Q: What does r2SCAN+rVV10 give for H2 adsorbed on a full inhibitor layer of 1,3-dimethylimidazol-2-ylidene (bound by IMe → C5H7N2* + ½ H2; 3.4 per nm²) on clean (100) surface of TiN (1.78 nm² of surface per supercell)?
A: The difference in cell dipole moment, after minus before adsorption (positive if its positive end points outward) is -0.01 e Å, the work function change ΔΦ on adsorption is 0.01 eV, the ZPE correction to the adsorption energy is 0.05 eV and the entropy of adsorption in the harmonic approximation at 250 °C and 1 bar is -75 J/(mol K).

Task: estimate the r2SCAN+rVV10 result for (1,3-cyclohexadiene)(methylcyclopentadienyl)iridium adsorbed on amorphous Si3N4 with 4.3 NH2 and 4.3 NH per nm² (1.16 nm² cell) (remark: one patch of a glass that a learned potential made; the slab has a lower form).
Answer: difference in cell dipole moment, after minus before adsorption (positive if its positive end points outward) 0.07 e Å, ZPE correction to the adsorption energy 0.02 eV and entropy of adsorption in the harmonic approximation at 250 °C and 1 bar -197 J/(mol K)

Q: What does r2SCAN+rVV10 give for H2 adsorbed on Si(100)-(2×1), with one H on each dimer atom, carrying the product of Ru(chd)(CO)3 → Ru(chd)(CO)2* + CO (1.18 nm² cell)?
A: The difference in cell dipole moment, after minus before adsorption (positive if its positive end points outward) is -0.01 e Å, the ZPE correction to the adsorption energy is 0.04 eV and the entropy of adsorption in the harmonic approximation at 250 °C and 1 bar is -65 J/(mol K).

Task: estimate the r2SCAN+rVV10 result for H2 adsorbed on a full inhibitor layer of butylphosphonic acid (bound by BuPO3H2 + OH* → PC4H10O3* + H2O; 3.4 per nm²) on amorphous MoO3, OH coverage 4.1 nm⁻² (native MoOx model) (1.46 nm² of surface per supercell) (remark: one patch of a glass that a learned potential made; the reference surface relaxed to a lower form).
Answer: difference in cell dipole moment, after minus before adsorption (positive if its positive end points outward) -0.01 e Å, ZPE correction to the adsorption energy 0.05 eV and entropy of adsorption in the harmonic approximation at 250 °C and 1 bar -71 J/(mol K)

Task: estimate the r2SCAN+rVV10 result for bis(cyclopentadienyl)dihydridomolybdenum adsorbed on a-Ta2O5 with a surface OH coverage of 4.7 per nm² (1.27 nm² of surface per supercell) (remark: one patch of a glass that a learned potential made; the slab has a lower form).
Answer: difference in cell dipole moment, after minus before adsorption (positive if its positive end points outward) 0.29 e Å, ZPE correction to the adsorption energy 0.04 eV and entropy of adsorption in the harmonic approximation at 250 °C and 1 bar -186 J/(mol K)

Task: estimate the r2SCAN+rVV10 result for tricarbonyl(trimethylenemethane)ruthenium adsorbed on Cu(100)-c(2×2)-Cl (fourfold hollow sites) (1.01 nm² of surface per supercell).
Answer: difference in cell dipole moment, after minus before adsorption (positive if its positive end points outward) 0.08 e Å, work function change ΔΦ on adsorption -0.15 eV, ZPE correction to the adsorption energy 0.01 eV and entropy of adsorption in the harmonic approximation at 250 °C and 1 bar -169 J/(mol K)

Task: estimate the r2SCAN+rVV10 result for (cyclopentadienyl)tris(dimethylamido)hafnium adsorbed on a-InGaZnO4 with a surface OH coverage of 6.9 per nm² (1.16 nm² of surface per supercell) (remark: one patch of a glass that a learned potential made; the slab has a lower form).
Answer: difference in cell dipole moment, after minus before adsorption (positive if its positive end points outward) 0.34 e Å, ZPE correction to the adsorption energy 0.12 eV and entropy of adsorption in the harmonic approximation at 250 °C and 1 bar -287 J/(mol K)

Task: estimate the r2SCAN+rVV10 result for H2 adsorbed on amorphous HfO2 surface with 6.7 OH per nm², after Ru(cymene)(chd) adsorption via H transfer from O-H* to chd, giving O-Ru(cymene)(chd·H)* (1.19 nm² of surface per supercell) (remark: one patch of a glass that a learned potential made).
Answer: difference in cell dipole moment, after minus before adsorption (positive if its positive end points outward) -0.01 e Å, ZPE correction to the adsorption energy 0.07 eV and entropy of adsorption in the harmonic approximation at 250 °C and 1 bar -86 J/(mol K)

Task: estimate the r2SCAN+rVV10 result for (1-ethyl-1,4-cyclohexadiene)(ethylbenzene)ruthenium adsorbed on OH-terminated wz-CoO(0001), 5.7 bridge-bonded OH per nm², a model for cobalt's native oxide (1.40 nm² of surface per supercell) (remark: crowded by its periodic images).
Answer: difference in cell dipole moment, after minus before adsorption (positive if its positive end points outward) 0.40 e Å, ZPE correction to the adsorption energy 0.02 eV and entropy of adsorption in the harmonic approximation at 250 °C and 1 bar -202 J/(mol K)

Task: estimate the r2SCAN+rVV10 result for H2O adsorbed on a full inhibitor layer of chlorotrimethylsilane (bound by SiMe3Cl → SiC3H8Cl* + ½ H2; 2.5 per nm²) on Ru (0001), bare (1.57 nm² of surface per supercell) (remark: includes a rearrangement of the surface; some of the layer's molecules broke further as it was packed).
Answer: difference in cell dipole moment, after minus before adsorption (positive if its positive end points outward) -0.04 e Å, work function change ΔΦ on adsorption 0.04 eV, ZPE correction to the adsorption energy 0.10 eV and entropy of adsorption in the harmonic approximation at 250 °C and 1 bar -148 J/(mol K)

Q: What does r2SCAN+rVV10 give for trimethylaluminium adsorbed on disordered RuO2 layer on Ru(0001), with 3.8 OH per nm² (a model of ruthenium's native oxide) (1.57 nm² of surface per supercell) (remark: a lower, reacted state exists; includes a change of the surface's moments; includes a rearrangement of the surface; one patch of a glass that a learned potential made)?
A: The difference in cell dipole moment, after minus before adsorption (positive if its positive end points outward) is 0.74 e Å, the work function change ΔΦ on adsorption is -0.85 eV, the ZPE correction to the adsorption energy is 0.15 eV and the entropy of adsorption in the harmonic approximation at 250 °C and 1 bar is -222 J/(mol K).

Task: estimate the r2SCAN+rVV10 result for bis(acetylacetonato)dicarbonylruthenium adsorbed on Pt (111), bare (1.67 nm² of surface per supercell) (remark: the adsorbed molecule has a nearly broken bond).
Answer: difference in cell dipole moment, after minus before adsorption (positive if its positive end points outward) 1.34 e Å, work function change ΔΦ on adsorption -1.44 eV, ZPE correction to the adsorption energy -0.06 eV and entropy of adsorption in the harmonic approximation at 250 °C and 1 bar -254 J/(mol K)

Task: estimate the r2SCAN+rVV10 result for Si3H8 adsorbed on adsorbate-free Ge(100) with p(2×2) dimer buckling (1.28 nm² of surface per supercell).
Answer: difference in cell dipole moment, after minus before adsorption (positive if its positive end points outward) 0.32 e Å, ZPE correction to the adsorption energy 0.02 eV and entropy of adsorption in the harmonic approximation at 250 °C and 1 bar -194 J/(mol K)

Q: What does r2SCAN+rVV10 give for RuO4 adsorbed on α-cristobalite SiO2(101) at a coverage of 4.9 Cl nm⁻² (1.63 nm² of surface per supercell)?
A: The difference in cell dipole moment, after minus before adsorption (positive if its positive end points outward) is -0.03 e Å, the ZPE correction to the adsorption energy is 0.02 eV and the entropy of adsorption in the harmonic approximation at 250 °C and 1 bar is -136 J/(mol K).

Q: What does r2SCAN+rVV10 give for H2 adsorbed on amorphous WO3 with 4.1 OH per nm² (a model of tungsten's native oxide), carrying the product of O-H* + Ru(EtCp)(NC4H4) → O-Ru(EtCp)* + pyrrole (1.46 nm² cell) (remark: includes a rearrangement of the surface; one patch of a glass that a learned potential made; the reference surface relaxed to a lower form)?
A: The difference in cell dipole moment, after minus before adsorption (positive if its positive end points outward) is 0.18 e Å, the ZPE correction to the adsorption energy is 0.15 eV and the entropy of adsorption in the harmonic approximation at 250 °C and 1 bar is -120 J/(mol K).

Q: What does r2SCAN+rVV10 give for Mo(CO)6 adsorbed on bare tetragonal W2N(001) in the β-Mo2N structure (1.46 nm² of surface per supercell) (remark: a lower, reacted state exists; its electronic state is in doubt; the slab has a lower form)?
A: The difference in cell dipole moment, after minus before adsorption (positive if its positive end points outward) is -0.67 e Å, the work function change ΔΦ on adsorption is 0.81 eV and the ZPE correction to the adsorption energy is -0.03 eV.